| Formula | Space group | System | Theory | Shortest Fe–Fe distance [angstrom] |
|---|---|---|---|---|
| In7FeP8 | Fmm2 | close pair | HSE06 | 4.038 |
| Ti7FeIn4N4 | P-3m1 | middle one of the dopant pairs | r²SCAN | 4.204 |
| Ir9FeSn8 | Cm | distant dopant pair | PBEsol | 5.192 |